Computed values

r²SCAN+rVV10 gives bare Pd(111) following fluorine adsorption, 22.9 × 10¹⁴ cm⁻² F added (0.79 nm² cell) (remark: a rebuilt layer, which a real surface needn't reach; r2SCAN+rVV10's magnetism here may be an artefact) a ⟨q_Bader⟩ before modification, lifted surface Pd bonded to 4 added F of -0.04 e, a mean net Bader charge after modification, lifted surface Pd atoms bonded to 4 added F atoms of 1.18 e, a mean Pd–Pd back-bond length before modification (intact bonds, lifted surface Pd bonded to 4 added F) of 2.751 Å and a final (post-modification) average length of the surviving Pd–Pd back bonds of a lifted surface Pd that has gained 4 F from the added atoms of 2.790 Å.

transition-state theory on r²SCAN+rVV10 predicts that one Ne atom on free-standing monolayer 1H-MoS2 with two neighbouring S vacancies in the upper face (remark: not checked against measurements; bonds of the sheet break open; new bonds form within the sheet; rough, by a factor of ten or more; no tunnelling) has a log10 of the permeation rate per pore in s⁻¹ from the gas at 1 bar and 25 °C of -118.0, a log10 of the pre-exponential factor in s⁻¹ for permeation per pore from the gas at 1 bar and 25 °C of 5.7, a log10 of the permeation rate per pore in s⁻¹ from the gas at 1 bar and 400 °C of -48.8 and a log10 of the pre-exponential factor in s⁻¹ for permeation per pore from the gas at 1 bar and 400 °C of 6.0.

TASK gives a near-interface O_i at the GaN(0001)/Al₂O₃ interface (2.2 Å into the GaN from interface 1, the Ga face, (0001), of GaN against Al2O3, bonded to 4 Ga at charge +2, bonded to 3 Ga at charge -2) (remark: one site in one model; includes a wider rearrangement of the stack; the defect moves or rebonds away from this site; its depth differs with its charge; the same calculation in HSE06 missed its lab check) an effective correlation energy U (negative for negative-U behavior), charge state +1 of 1.00 eV and an effective correlation energy U (negative for negative-U behavior), charge state 0 of 1.14 eV.

PBEsol on HSE06 geometries predicts that an Au substitutional on Si in β-SiC (3C polytype, charge +2, spin 1/2, about C3v symmetry, nucleus: C with 3 Si at 1.88 Å and 1 Au at 2.10 Å, with the most spin) has an isotropic ¹³C hyperfine coupling constant of 23.5 MHz, a dipolar part of the ¹³C hyperfine interaction, (A∥ − A_iso)/2 of 27.6 MHz and a Voronoi spin population of the atom of 0.287 electrons.

optB88-vdW//rev-vdW-DF2 predicts that the splitting of surface-bound AlH(CH₃)₂ into surface-bound Al(CH₃)₂ and H on the Al/Sc-terminated (111) face of Al₃Sc already carrying 8.6 CH₃ adsorbates per square nanometer (1.16 nm² cell) (remark: the same calculation in rev-vdW-DF2 missed its lab check on clean surfaces' barriers) has an activation energy from the adsorbed reactant of 1.09 eV, an Ea,rev (from separately adsorbed products) of 1.04 eV and an apparent activation energy relative to the gas-phase reactant of 0.37 eV.

DFT-PBEsol gives a SrHfO₃-based perovskite alloy with 1 In on the Hf sublattice and 1 F on the O sublattice per 8 formula units (lowest arrangement found, stress-free, space group P1, pseudocubic axes a ≤ b ≤ c, single domain at 0 K and fixed strain) (remark: the same calculation in r2SCAN+rVV10 missed its lab check) a mean zero-frequency dielectric permittivity ε(0) of 26.6, a static dielectric constant along a of 25.0, a b-axis static k value of 25.3 and a static k value in the c direction of 29.4.

r²SCAN+rVV10 + harmonic transition-state theory on rescaled rev-vdW-DF2 geometries and vibrations gives inward transport of fluorine atoms at the (110)-oriented copper surface (1.8 F atoms/nm², from its most stable site on the surface to that 2.15 to 4.3 Å deep) (remark: not checked against measurements; has an imaginary mode, so a lower structure may lie near; a whole plane shifted sideways, so it may depend on the slab's size; the saddle leads to a state with a displaced host atom) a base-10 logarithm of the rate constant in s⁻¹ at 200 °C of -24.6, a base-10 logarithm of the rate constant in s⁻¹ at 300 °C of -18.1 and a base-10 logarithm of the rate constant in s⁻¹ at 400 °C of -13.5.

DD-RSH-CAM gives an Ag interstitial defect in zinc-blende ZnS a nearest-neighbour distance dNN of Ag (neighbour: S), charge +1 of 2.43 Å and a nearest-neighbour distance dNN of Ag (neighbour: S), charge -1 of 2.36 Å.

HSE06 on r²SCAN+rVV10 geometries gives t-HfO₂:Sc (P42/nmc) with 6.25% Sc on the cation sublattice and 1.56% charge-compensating V_O on the O sublattice (clamped to the polar phase's (111) plane at +3% biaxial strain, in its own lowest orientation, one quasi-random Hf30Sc2O63 cell) (remark: not checked against measurements; the tetragonal cell is distorted, and is tetragonal only on average) an offset of the highest occupied level from that of the polar Pca2_1 film, aligned at the anions of 0.00 eV and a conduction band edge relative to that of the polar Pca21 film, with levels aligned at the anions of 0.38 eV.

DD-PBE0 on HSE06 geometries predicts that a Ti substitutional on Hf next to a S substitutional on O in monoclinic HfO₂ (space group #14) (charge -1, spin 1/2, on the O site with 3 Hf at a mean 2.08 Å, about C1 symmetry, nucleus: O with 1 Ti at 2.02 Å and 3 Hf at 2.10 to 2.20 Å, 2.02 Å from the atom with the most spin) has an isotropic ¹⁷O HFCC of 2.20 MHz, an electron–nuclear dipolar coupling constant T for ¹⁷O (A∥ = A_iso + 2T) of -2.68 MHz and a Voronoi spin population of the atom of 0.024 electrons.

HSE06 on r²SCAN+rVV10 geometries gives antipolar orthorhombic (Pbca) Hf0.5Zr0.5O2 with La on 3.12% of the cation sites and P on 3.12% of the cation sites (stress-free, one quasi-random Hf15Zr15LaPO64 cell) (remark: not checked against measurements) an energy difference from the polar Pca2_1 phase, E − E(Pca2_1) of 10.3 meV per formula unit.

r²SCAN with a full core hole gives an O atom (neighbours Ga at 1.89 Å (which has 4 O), Ga at 1.92 Å (4 O), Ga at 1.97 Å (6 O), Zn at 2.07 Å (6 O)) in amorphous Ga-Zn-O with Ga:Zn = 5:1 (defect-free, quenched sample 3, 1 eV broadening, energy scale calibrated to ZnO's measured peak) (remark: not checked against measurements; a learned potential made the glass) an O K-edge absorption cross section at the 1st of 3 peaks of 1.42 Mb, an O K-edge XAS peak cross-section (peak 2 of 3) of 0.89 Mb and an absolute height of the 3rd of 3 oxygen K-edge absorption peaks of 0.54 Mb.